DFT results

SnGeSe3 (P21/c)
functional: r2SCAN+rVV10 shifted to the HSE06 gap
long-wavelength refractive index: 3.03
ion-clamped dielectric constant: 9.16
real refractive index (589 nm): 3.69
double refraction at long wavelengths: 0.102
birefringence Δn at 589 nm: 0.213
threshold energy for direct absorption of 1 per micrometer: 1.81 eV

NbFrCl₆ (C2/c, No. 15)
functional: r2SCAN+rVV10
Nb 4d electron count per atom (filled states): 3.4
Cl 3p electron count per atom (filled states): 5.4
centroid of the occupied Cl 3p PDOS (E_VBM = 0): -1.41 eV

AuCo₆P₄ (P6̄m2, No. 187)
functional: r²SCAN
nearest-neighbour Co–P distance: 2.18 Å
nearest-neighbour Au–P distance: 2.70 Å

KCu2Se2 (I4/mmm)
functional: r²SCAN
second-order elastic constant C11: 72.1 GPa
second-order elastic constant C12: 15.8 GPa
second-order elastic constant C13: 30.8 GPa
second-order elastic constant C33: 44.9 GPa
second-order elastic constant C44: 15.9 GPa
second-order elastic constant C66: 15.5 GPa